DFT results

Crystal, Case, Method, Remark, Result
CH₃CH₂I* → C₂H₅* + I* on Mo(110) already carrying 1.8 × 10¹⁴ CH₂CHCHCH₂/cm², 1.12 nm² surface supercell, RPBE//rev-vdW-DF2, the layer has a lower arrangement that the search missed; the saddle is mainly another motion than the bond's breaking; further bonds break past the saddle, "forward activation barrier from the adsorbed reactant 0.23 eV; reverse activation energy relative to the separately adsorbed products 1.86 eV; transition-state destabilisation relative to the clean surface, both energies referenced to the gas (positive = less stable) 0.16 eV"
reaction Ru(Me-amd)2* → Ru(CH3NC(CH3)NCH2)(Me-amd)* + H* on Ru(10-15), "Me-amd: N,N'-dimethylacetamidinate", optB88-vdW//rev-vdW-DF2, "the same calculation in rev-vdW-DF2 missed its lab check; the barrier may be far too high, as the path may not begin at the reactant's lowest pose", forward activation barrier from the adsorbed reactant 0.91 eV
reaction Ti(CH3)2Cp2* → Ti(cyclo[CCHCHCHCH])(CH3)2(Cp)* + H* on Si-terminated C54-TiSi2(111) precovered with 5.5 I per nm², 1.82 nm² surface supercell, rev-vdW-DF2, "this method missed its lab check on clean surfaces' barriers; the surface itself rearranges; the layer rearranges into a higher form than its reference, and a lower one may exist", "forward activation barrier from the adsorbed reactant 1.38 eV; apparent activation barrier, referenced to the gas-phase reactant 0.82 eV"
the reaction RuCl2(CO)3* → RuCl2(CO)2* + CO* on Al-terminated RuAl(100) precovered with 3.7 Cl per nm², 1.07 nm² cell, r2SCAN+rVV10//rev-vdW-DF2, the same calculation in rev-vdW-DF2 missed its lab check on clean surfaces' barriers; the search may have missed a lower arrangement of the layer, "forward activation barrier from the adsorbed reactant 0.97 eV; apparent activation barrier, referenced to the gas-phase reactant -3.37 eV; transition-state destabilisation relative to the clean surface, both energies referenced to the gas (positive = less stable) 0.54 eV"
AlI₂(ads) → AlI(ads) + I(ads) on Al-terminated NiAl(100), -, rev-vdW-DF2, this method missed its lab check; an adsorbate has partly split, forward activation barrier from the adsorbed reactant 0.14 eV
reaction Ir(MeCp)(cod)* → Ir(MeCp)* + cod* on Ir(211) precovered with 5.5 H per nm², "1.82 nm² cell, cod: 1,5-cyclooctadiene", r2SCAN+rVV10//rev-vdW-DF2, "the same calculation in rev-vdW-DF2 missed its lab check on clean surfaces' barriers; an adsorbate's ring lies on the surface, and has nearly left its metal; the barrier may be far too high, as the path may not begin at the reactant's lowest pose; a lower path may have been missed", forward activation barrier from the adsorbed reactant 0.77 eV
BBr₂* → BBr* + Br* on W(110), -, r2SCAN+rVV10//rev-vdW-DF2, the same calculation in rev-vdW-DF2 missed its lab check, forward activation barrier from the adsorbed reactant 0.00 eV
reaction (EtCp)* → cyclo[C(CHCH3)CHCHCHCH]* + H* on Co/Si-terminated CoSi2(110), -, optB88-vdW//rev-vdW-DF2, the same calculation in rev-vdW-DF2 missed its lab check, forward activation barrier from the adsorbed reactant 0.19 eV